DFT results

| Crystal | Space group | Method | Result |
|---|---|---|---|
| LaNiAl11 | C2/m | DFT-r2SCAN | zz component of the La electric-field-gradient tensor in its principal axis system -1.75 ×10²¹ V/m²; La quadrupolar asymmetry parameter η<sub>Q</sub> 0.47; modulus of the lanthanum nuclear quadrupole coupling e²Qq/h 8.71 MHz; highest pure quadrupole resonance frequency of lanthanum 1.82 MHz; zz component of the Ni electric-field-gradient tensor in its principal axis system -1.06 ×10²¹ V/m²; Ni quadrupolar asymmetry parameter η<sub>Q</sub> 0.23 |
| Pd5InAl4 | P4/mmm | DFT-r2SCAN | zz component of the In electric-field-gradient tensor in its principal axis system -3.81 ×10²¹ V/m²; In quadrupolar asymmetry parameter η<sub>Q</sub> 0.00; modulus of the indium nuclear quadrupole coupling e²Qq/h 71.2 MHz; highest pure quadrupole resonance frequency of indium 11.9 MHz |
| La<sub>3</sub>CuGa | P2<sub>1</sub>/m, monoclinic | DFT-r2SCAN | zz component of the Cu electric-field-gradient tensor in its principal axis system 0.71 ×10²¹ V/m²; Cu quadrupolar asymmetry parameter η<sub>Q</sub> 0.85; modulus of the copper nuclear quadrupole coupling e²Qq/h 3.76 MHz; highest pure quadrupole resonance frequency of copper 2.09 MHz; zz component of the Ga electric-field-gradient tensor in its principal axis system -1.44 ×10²¹ V/m²; Ga quadrupolar asymmetry parameter η<sub>Q</sub> 0.62 |
| Tl<sub>2</sub>ThAs<sub>2</sub>O<sub>6</sub> | C2/m, monoclinic | r2SCAN+rVV10 | zz component of the Tl electric-field-gradient tensor in its principal axis system -3.51 ×10²¹ V/m²; Tl quadrupolar asymmetry parameter η<sub>Q</sub> 0.23; zz component of the Th electric-field-gradient tensor in its principal axis system 24.9 ×10²¹ V/m²; Th quadrupolar asymmetry parameter η<sub>Q</sub> 0.02; modulus of the thorium nuclear quadrupole coupling e²Qq/h 1875 MHz; highest pure quadrupole resonance frequency of thorium 562 MHz |